Computed values

MgAu8Ga2 intermetallic in C2/m by PET-OMat-S (machine-learned potential) => volume 17.7 Å³ per atom
Ba2Al intermetallic in C2/m, (010) surface plane, 9.1 Å thick by vdW-DF2 (remark: doubtful: it includes the strain energy of another functional's geometry) => surface energy 0.29 J/m²
YHfNi2Al4 intermetallic in Amm2, neutral Al-on-Hf antisite defect, supercell of 32 atoms by DFT-HSE06 => density of states within about 0.4 eV of the Fermi level 0.264 states/eV per atom
indium aluminum antimonide (In2AlSb3) in Pmmn, (100) surface plane, 7.5 Å thick by DFT (LDA) => work function 4.32 eV
wolframite-type scandium tantalate by DFT-PBEsol => onset of strong absorption (10 per μm) 4.386 eV, reflectance at 589 nm 17.19 %, refractive index at 589 nm 2.416, extinction coefficient at 589 nm 0.000, refractive index at 193 nm 2.009, extinction coefficient at 193 nm 1.653
LiGeBiTe3(11-20) surface in P3m1, 8.5 Å thick by PET-OMat-S (machine-learned potential) => surface energy 0.20 J/m²
silver bromide (AgBr3) in R-3m, (11-20) surface plane, 6.3 Å thick by DFT-HSE06 => ionization potential 7.10 eV
Pb2CdSe2Te in P-3m1 by DFT-r2SCAN => volume 28.8 Å³ per atom
MoNi3 intermetallic in P63/mmc, (10-10) surface plane, 4.3 Å thick by DFT (LDA) (remark: doubtful: it includes the strain energy of another functional's geometry) => surface energy 2.94 J/m²
silver selenide (Ag2Se) in Pnma, (010) surface plane, 9.6 Å thick by DFT-r2SCAN => ionization potential 5.55 eV
Pd8SbP2 in C2/m by DFT-HSE06 => density of states within about 0.4 eV of the Fermi level 0.291 states/eV per atom
Fe5CoNi2 intermetallic in P1, dopants on nearby sites by DFT-PBEsol => density of states within about 0.4 eV of the Fermi level 1.027 states/eV per atom, spin polarisation near the Fermi level -39.77 %, net spin moment of the cell 31.46 μB, largest spin moment on one atom 2.583 μB, interaction energy of the pair (negative for attraction) 0.073 eV